DFT results

crystal; case; theory; nearest-neighbor Au-S distance (charge state +2) [Å]; displacement of Au from the lattice site in charge state +2 [Å]; nearest-neighbor Au-S distance (charge state 0) [Å]; displacement of Au from the lattice site in charge state 0 [Å]; nearest-neighbor Au-S distance (charge state -1) [Å]; displacement of Au from the lattice site in charge state -1 [Å]
stibnite antimony(III) sulfide; gold incorporated on the antimony sublattice (Au_Sb), Wyckoff position 4c, coordinated by 6 S at an average distance of 2.84 Å; DD-RSH-CAM; 2.37; 1.01; 2.37; 0.90; 2.44; 0.89